copper manganese selenide Cu<sub>4</sub>MnSe<sub>4</sub> in I-42m, at a pressure of 8 GPa by N12 -> electronic DOS in a window of about ±0.2 eV centered on the Fermi energy 0.330 states/eV per atom, degree of spin polarisation around E<sub>F</sub> 99.92 %, maximum site-projected spin moment 2.883 μB